First-principles data

Within DFT-r2SCAN, a freestanding (001) thin film (t = 1.05 nm) of Ni2Si (nickel silicide) in Pnma (slab of 18 atomic layers cleaved to leave Ni 0.64 Å above the underlying Si plane on each face) (remark: this method missed its lab check on elements' work functions) is found to have a Φ of 4.68 eV.

Pd_Ti in tetragonal SrTiO3 in I4/mcm (spin state with total moment 1 μB for defect charge -1 and 2 μB for defect charge -2) was studied in DFT-r2SCAN (remark: depends on the cell's size; may include a distortion of the host itself; this method missed its lab check), where its transition level ε(−/2−) measured from the VBM equals 1.79 eV and its transition level ε(−/2−) measured down from the CBM equals 0.51 eV.

Co_i in m-HfO2 (charge -1, atom: Hf with 7 O at 2.04 to 2.35 Å and 1 Co at 2.57 Å, 2.6 Å from the defect) was studied in PBEsol ΔSCF on r2SCAN geometries (remark: such values missed their lab check, which had only other elements; the frozen core may make Hf's shifts 10 to 20% too large), where its Hf 4f binding energy shift with respect to the pristine bulk equals -0.90 eV.

Within r2SCAN+rVV10, Zn-substituted polar orthorhombic Hf0.5Zr0.5O2 with Zn on 3.12% of cation sites and 1.56% of the O sites vacant to compensate it (epitaxially strained to the (111) plane of the polar phase at 0% biaxial strain, in its own lowest-energy orientation, single Zr16Hf15ZnO63 SQS) is found to have a volume per cation site of 33.57 Å3 and a mean of the two in-plane normal stresses (positive in tension) of 0.5 GPa.

Within HSE06 on r2SCAN geometries, MgZnO2 (Pmc21) with Sn on 12.5% of the Mg sites (2.6×10²¹ cm⁻³) (ordered alloy, periodic array of neutral dopants, at the undoped r2SCAN lattice, no spin-orbit coupling) (remark: not checked against measurements; the host is distorted throughout the cell) is found to have a change in VBM energy due to doping, with the host atom cores as reference of -0.077 eV, a spectral weight retained by the valence band edge of 82 % and a Sn-projected weight of the valence-band edge of 0.1 %.

The reaction C2H4(g) → C2H4* (addition to dangling bonds; one C atom bonds to each site) at two top atoms that face each other across a trough (bare Si and bare Si) on H-terminated Si(110) except at the reaction site (1.25 nm² supercell) was studied in transition-state theory on r2SCAN+rVV10 (remark: this method missed its lab check on barriers; the saddle may be that of another motion), where its log10 of the reaction rate per free site in s⁻¹ from the gas at 1 Torr and 400 °C equals 4.7, its log10 of the reaction rate per free site in s⁻¹ from the gas at 1 Torr and 600 °C equals 4.2, its log10 of the reaction rate per free site in s⁻¹ from the gas at 1 Torr and 800 °C equals 3.9, its log10 of the reaction rate per free site in s⁻¹ from the gas at 1 Torr and 1000 °C equals 3.8, its lg(k/s⁻¹), adsorbed state → TS, at 400 °C equals 9.4 and its lg(k/s⁻¹), adsorbed state → TS, at 600 °C equals 10.0.

A Cl atom (bonded to 3 Pt of the surface) of the adsorbed product of the step SiCl4 → SiCl3* + Cl* on clean Pt(111) surface (θ = 0.94 nm⁻²) was studied in RPBE ΔSCF on r2SCAN+rVV10 geometries (remark: its lab check passed, but had no case like this; the program warned about the relaxation's electronic state; the product may have lower forms), where its Cl 2p3/2 binding energy (referenced to the Fermi level, calibrated to one measured line) equals 198.51 eV.

Within DFT-r2SCAN, Pb on Al's site in GaAl3P4 in P-43m (an ordered alloy) (remark: this charge state isn't settled) is found to have a r_min(Pb–P), charge state q = 0 of 2.64 angstrom and a displacement of Pb from the lattice site in charge state 0 of 0.01 angstrom.

One impact of a neutral 35 eV Ar atom on monolayer of WS2 (incident along the normal, aimed at a point 0.1 Å from the highest atom, which is S, on a line that passes 0.10 Å from S at the top and 1.73 Å from W 1.6 Å below the top, slab at 0 K, at the moment of the greatest force on the projectile) was studied in PBEsol on r2SCAN geometries (remark: not checked against measurements; one trajectory, not a mean), where its potential energy referenced to the undisturbed surface and a distant projectile equals 16.31 eV.

Within r2SCAN+rVV10, the reaction Si-O + HBr → Si-Br + H-O of one molecule with one Si-O bond in Si28B6P4O75 glass (a borophosphosilicate with Si, B and P in the atomic proportions 14:3:2) (at one 1.6 Å bond picked for a low product, with the attacked Si bonded to 4 O, and the leaving O to 1 B and 1 Si at an angle of 140° to the bond, at the transition state) (remark: the glass is a bond-switching model) is found to have a Bader charge on the attacked Si atom of 3.14 e, an AIM charge on the departing oxygen atom of -1.51 e, a Bader charge q of the Br from the incoming molecule of -0.62 e and a q_Bader(transferred H) of 0.64 e.

the gas-phase ion-pair formation e⁻ + Fe(CO)4(NCMe) → Fe(CO)3(NCMe)⁻ (rearranged) + CO⁺ + e⁻ (NCMe: acetonitrile) was studied in r2SCAN-D4//ωB97X-D3(BJ) (remark: not checked against measurements; the double hybrid and the other functionals disagree), where its thermochemical threshold E_th(0 K) equals 13.23 eV.

Within DFT-r2SCAN, interstitial H near the interface of SiO2 on the polar faces of 4H-SiC (model 3) (1.7 Å into the 4H-SiC from interface 1, the Si face, (0001), of 4H-SiC against SiO2, bonded to 1 C at charge +1, bonded to 3 Si at charge -1) (remark: one site in one model; shallow levels aren't counted) is found to have a stable charge state q at E_F = E_V (4H-SiC) of 1 e and a stable charge q for a Fermi energy at the 4H-SiC conduction-band edge of -1 e.

Cd_Si in beta-Si3N4 (charge -1, spin 1/2, about Cs symmetry, nucleus: Cd with 4 N at 2.04 to 2.14 Å, part of the defect, 2.14 Å from the atom with the most spin) was studied in r2SCAN on HSE06 geometries, where its Voronoi atomic spin population ρ equals 0.009 electrons.

Within DFT-r2SCAN, ruthenium at the Σ5 (210)[001] symmetric tilt grain boundary in bcc tungsten (one solute per 0.90 nm² of GB, occupying the most loosely packed W site) (remark: this method missed its lab check) is found to have an E_seg vs. substitutional solute in bulk W (E_seg < 0: segregation favored) of -0.63 eV.

The etch step (*O)Si(CH3)3 + HF(g) + H2O(g) → *OH + H2O(g) + SiF(CH3)3(g) (HF breaking the last Si-O back bond, with H2O as the proton's relay) on α-cristobalite SiO2(101) surface with 4.9 single silanols/nm² (cell area 1.63 nm²) was studied in r2SCAN+rVV10, where its lower bound on the imaginary frequency of the transition state equals 455 cm-1.

A surface Mo atom (bonded to 10 Mo, and to 2 C and Hf of the adsorbate; 0.3 Å above the adsorbate-free surface's top heavy atom) beside intact adsorbed HfCp(NMe2)3 on bare Mo(110) (coverage 0.89 per nm²) was studied in r2SCAN ΔSCF on r2SCAN+rVV10 geometries (remark: its lab check passed, but had no case like this; partly dissociated, with a bond stretched by over 18%), where its Mo 3d5/2 binding energy (referenced to the Fermi level, calibrated to one measured line) equals 228.05 eV, its Mo 3d5/2 chemical shift referenced to the substrate's own Mo 3d5/2 line equals 0.16 eV, its initial-state Mo 3d5/2 chemical shift referenced to the substrate signal equals 0.29 eV and its final-state term of ΔE_B(Mo 3d5/2) relative to the substrate peak equals -0.13 eV.

An S atom (in F3S; bonded to 3 F, and to Ge of the surface) of reacted SF4 (split into F3S (on Ge) and F (on Si)) on H:Si0.5Ge0.5(100)-(2×1) with both atoms of every dimer singly H-terminated (θ = 0.82 nm⁻²) was studied in r2SCAN ΔSCF on r2SCAN+rVV10 geometries (remark: its lab check passed, but had no case like this; one random arrangement of the alloy; other products may be lower; less sure, as electrons probably drifted into a level that the hole pulls down), where its S 2p3/2 core-level binding energy (CLBE, from the surface's pre-adsorption vacuum level, aligned to one measured peak) equals 171.05 eV.

Ta_i in alpha-Al2O3 in R-3c (charge +2, spin 1/2, about Ci symmetry, nucleus: Al with 6 O at 1.80 to 2.00 Å, 2.91 Å from the atom with the most spin, mean of 2 alike) was studied in DFT-HSE06 (remark: this charge is never the stable one; the isotropic part lacks core polarization), where its aluminum-27 A-tensor principal value closest to zero equals 11.3 MHz, its principal ²⁷Al hyperfine coupling of second-largest magnitude equals 11.7 MHz and its largest-magnitude principal value of the ²⁷Al hyperfine tensor equals 13.6 MHz.

Within RPBE+D4, Mg substituting for Co at the coincidence interface of Si-terminated CoSi2(111) with two sheets of graphene (one solute atom per 1.10 nm², matched at 3:7 surface cells, rotated by 10.9°, graphene strained by 0.1% and 0.1%) (remark: not checked against measurements; an idealized interface, with no sites tried inside the graphene; its dispersion energy is unsure; its electronic state is unsure; the solute relaxes over 1 Å off that site) is found to have a segregation energy from its most stable form, off the lattice sites beside an empty Co site, in bulk CoSi2 (negative if bound) (most stable site) of -3.34 eV.

Within RPBE//rev-vdW-DF2, the reaction Co(acac)2(g) + 1.269 Al(CH3)3(g) → Co(s) + 1.269 Al(acac)(CH3)2(g) + 0.6538 CHCCHCO(g) + 0.4038 CO2(g) + 1.904 CH4(g) (acac: acetylacetonate) (remark: this method missed its lab check, putting depositions too far uphill) is found to have a ΔE_elec of reaction of -1.80 eV, a reaction free energy at 200 °C with each gas at 1 bar of -3.22 eV, a reaction free energy at 300 °C with each gas at 1 bar of -3.49 eV and a reaction free energy at 400 °C with each gas at 1 bar of -3.76 eV.

the reaction Ni(tmeda)Cl2* → Ni(tmeda)Cl* + Cl* on Ni/Si-terminated NiSi(111) precovered with 5.2 CH3 per nm² (1.54 nm² cell, tmeda: tetramethylethylenediamine) was studied in harmonic transition-state theory on r2SCAN+rVV10//rev-vdW-DF2 (remark: the same calculation in rev-vdW-DF2 missed its lab check on clean surfaces' barriers; DFT didn't follow the whole path; may be too fast, as any rise to the separated fragments isn't counted; may be bound too weakly, as this method favours another spin), where its decadic logarithm of the forward rate coefficient in s⁻¹ at 200 °C equals 5.3, its decadic logarithm of the forward rate coefficient in s⁻¹ at 300 °C equals 6.6, its decadic logarithm of the forward rate coefficient in s⁻¹ at 400 °C equals 7.6 and its decadic logarithm of the reactive sticking coefficient at 300 °C in the absence of blocking by the layer equals -10.4.

IrCl(CO)3(ads) → Ir(CO)3(ads) + Cl(ads) on Ir(111) at a Si precoverage of 7.8 nm⁻² (supercell area of 1.03 nm²) was studied in harmonic transition-state theory on optB88-vdW//rev-vdW-DF2 (remark: the same calculation in rev-vdW-DF2 missed its lab check on clean surfaces' barriers; the surface itself rearranges; may be too fast, as any rise to the separated fragments isn't counted), where its log10 of the reactive sticking coefficient at 300 °C equals 0.0.

CdSe (cadmium selenide) in F-43m (tensile axis ∥ [110], all other σ_ij = 0) was studied in DFT-PBEsol (remark: the same calculation in r2SCAN missed its lab check), where its ideal tensile strength (ITS, first local maximum in true stress) equals 5.24 GPa.

Within PBEsol at r2SCAN's lattice, the Al_C-B_C associate in diamond (C) (charge -1, C3v symmetry, atom: the defect's B, with 3 C and 1 Al as neighbours) is found to have an Einstein frequency along the stiffest axis (all other atoms fixed) of 1028 cm-1.